Calculated properties

Task: estimate the SevenNet-0 (machine-learned potential) result for CdAuF5 (P-1, #2) (constrained to the CaAuF5 lattice).
Answer: polycrystalline shear modulus in the Voigt-Reuss-Hill approximation 10.80 GPa, isotropic Young's modulus in the Voigt–Reuss–Hill (VRH) scheme 26.55 GPa, VRH Poisson's ratio 0.229, vL (polycrystal) 2.462 km/s, aggregate shear-wave velocity VS 1.459 km/s and Debye temperature (elastic) 180.6 K

Task: estimate the MACE-MPA-0 (machine-learned potential) result for Au4Ag4Si (I4/mmm) (remark: doubtful: it relaxed to a cell whose proportions differ from the given one's by over 8%).
Answer: polycrystalline shear modulus in the Voigt-Reuss-Hill approximation 15.32 GPa, isotropic Young's modulus in the Voigt–Reuss–Hill (VRH) scheme 43.77 GPa, stiffness matrix element C11 115.7 GPa, stiffness matrix element C12 87.70 GPa, stiffness matrix element C13 100.1 GPa and stiffness matrix element C33 107.5 GPa

Q: What does PET-OMat-S (machine-learned potential) give for Rh5Pt (P-62m, #189) (constrained to the Pd5Pt lattice)?
A: The polycrystalline shear modulus in the Voigt-Reuss-Hill approximation is 59.28 GPa, the isotropic Young's modulus in the Voigt–Reuss–Hill (VRH) scheme is 158.0 GPa, the stiffness matrix element C11 is 278.1 GPa, the stiffness matrix element C12 is 83.67 GPa, the stiffness matrix element C13 is 107.2 GPa and the stiffness matrix element C33 is 266.3 GPa.

Q: What does PET-MAD-S 1.6 (machine-learned potential) give for Nb2Rh3 (Immm, #71)?
A: The polycrystalline shear modulus in the Voigt-Reuss-Hill approximation is 59.25 GPa, the isotropic Young's modulus in the Voigt–Reuss–Hill (VRH) scheme is 162.2 GPa, the VRH Poisson's ratio is 0.369, the vL (polycrystal) is 5.176 km/s, the aggregate shear-wave velocity VS is 2.360 km/s and the Debye temperature (elastic) is 318.1 K.

Q: What does SevenNet-0 (machine-learned potential) give for B2 PuSe?
A: The polycrystalline shear modulus in the Voigt-Reuss-Hill approximation is 30.33 GPa, the isotropic Young's modulus in the Voigt–Reuss–Hill (VRH) scheme is 82.33 GPa, the stiffness matrix element C11 is 176.0 GPa, the stiffness matrix element C12 is 55.95 GPa, the stiffness matrix element C44 is 18.49 GPa and the VRH Poisson's ratio is 0.357.

Q: What does PET-OMat-S (machine-learned potential) give for V5Ru4Co (P4/mmm)?
A: The polycrystalline shear modulus in the Voigt-Reuss-Hill approximation is 70.04 GPa, the isotropic Young's modulus in the Voigt–Reuss–Hill (VRH) scheme is 189.5 GPa, the stiffness matrix element C11 is 290.1 GPa, the stiffness matrix element C12 is 184.9 GPa, the stiffness matrix element C13 is 184.3 GPa and the stiffness matrix element C33 is 247.9 GPa.

Task: estimate the GFN1-xTB (tight binding) result for Pt8Cu (I4/mmm, #139).
Answer: polycrystalline shear modulus in the Voigt-Reuss-Hill approximation 15.12 GPa, isotropic Young's modulus in the Voigt–Reuss–Hill (VRH) scheme 44.10 GPa, stiffness matrix element C11 196.9 GPa, stiffness matrix element C12 169.1 GPa, stiffness matrix element C13 163.0 GPa and stiffness matrix element C33 199.1 GPa

Q: What does MACE-MPA-0 (machine-learned potential) give for PdAg (P2_1/m, #11)?
A: The polycrystalline shear modulus in the Voigt-Reuss-Hill approximation is 38.17 GPa, the isotropic Young's modulus in the Voigt–Reuss–Hill (VRH) scheme is 102.3 GPa, the VRH Poisson's ratio is 0.340, the vL (polycrystal) is 3.849 km/s, the aggregate shear-wave velocity VS is 1.896 km/s and the Debye temperature (elastic) is 247.7 K.

Q: What does PBEsol give for ordered LiNbSe0.5Te1.5 (P3m1, #156) (at 4 GPa)?
A: The polycrystalline shear modulus in the Voigt-Reuss-Hill approximation is 48.61 GPa, the isotropic Young's modulus in the Voigt–Reuss–Hill (VRH) scheme is 120.9 GPa, the stiffness matrix element C11 is 150.8 GPa, the stiffness matrix element C12 is 43.36 GPa and the stiffness matrix element C13 is 53.26 GPa.

Q: What does MACE-MPA-0 (machine-learned potential) give for ScZnIn2 (P4/mmm)?
A: The polycrystalline shear modulus in the Voigt-Reuss-Hill approximation is 33.27 GPa, the isotropic Young's modulus in the Voigt–Reuss–Hill (VRH) scheme is 84.52 GPa, the stiffness matrix element C11 is 96.27 GPa, the stiffness matrix element C12 is 39.10 GPa, the stiffness matrix element C13 is 45.72 GPa and the stiffness matrix element C33 is 98.47 GPa.

Q: What does SevenNet-0+D3(BJ) (machine-learned potential) give for C6H18B3Cl6N3Ge3 (R3c)?
A: The polycrystalline shear modulus in the Voigt-Reuss-Hill approximation is 6.65 GPa, the isotropic Young's modulus in the Voigt–Reuss–Hill (VRH) scheme is 16.97 GPa, the stiffness matrix element C11 is 24.87 GPa, the stiffness matrix element C12 is 11.35 GPa, the stiffness matrix element C13 is 6.18 GPa and the stiffness matrix element C33 is 19.14 GPa.

Task: estimate the EAM (force field) result for PtCu6 (R-3) (on the lattice of NiCu6).
Answer: polycrystalline shear modulus in the Voigt-Reuss-Hill approximation 55.83 GPa, isotropic Young's modulus in the Voigt–Reuss–Hill (VRH) scheme 147.9 GPa, stiffness matrix element C11 237.4 GPa, stiffness matrix element C12 102.0 GPa, stiffness matrix element C13 83.34 GPa and stiffness matrix element C33 253.5 GPa

Q: What does PET-OMat-S (machine-learned potential) give for Fe4MnPdPt4Ni2 (P4mm, #99)?
A: The polycrystalline shear modulus in the Voigt-Reuss-Hill approximation is 75.41 GPa, the isotropic Young's modulus in the Voigt–Reuss–Hill (VRH) scheme is 198.0 GPa, the stiffness matrix element C11 is 291.4 GPa, the stiffness matrix element C12 is 81.93 GPa, the stiffness matrix element C13 is 148.5 GPa and the stiffness matrix element C33 is 248.5 GPa.

Q: What does MACE-MPA-0 (machine-learned potential) give for MnFePtCo (Imm2, #44)?
A: The polycrystalline shear modulus in the Voigt-Reuss-Hill approximation is 84.25 GPa, the isotropic Young's modulus in the Voigt–Reuss–Hill (VRH) scheme is 217.6 GPa, the maximum zone-centre phonon frequency ω_max of the modelled cell is 250.3 cm-1, the VRH Poisson's ratio is 0.291, the vL (polycrystal) is 4.947 km/s and the aggregate shear-wave velocity VS is 2.686 km/s.

Q: What does MACE-MPA-0 (machine-learned potential) give for LiCd2GaTe4 (I-4, #82)?
A: The polycrystalline shear modulus in the Voigt-Reuss-Hill approximation is 12.55 GPa, the isotropic Young's modulus in the Voigt–Reuss–Hill (VRH) scheme is 32.84 GPa, the stiffness matrix element C11 is 38.66 GPa, the stiffness matrix element C12 is 23.53 GPa, the stiffness matrix element C13 is 23.50 GPa and the stiffness matrix element C33 is 38.48 GPa.

Q: What does rev-vdW-DF2 give for H3S2 (P1)?
A: The polycrystalline shear modulus in the Voigt-Reuss-Hill approximation is 3.40 GPa, the isotropic Young's modulus in the Voigt–Reuss–Hill (VRH) scheme is 8.88 GPa and the VRH Poisson's ratio is 0.307.